Simulation summary

formula  symmetry  method  remark  highest optical phonon frequency at Γ [cm-1]
cubic MnRhCd2  Fm-3m, #225  MACE-MPA-0 (machine-learned potential)  without LO-TO splitting  174
tetragonal Hf2SnSiO8  I-4m2, #119  MACE-MPA-0 (machine-learned potential)  without LO-TO splitting  918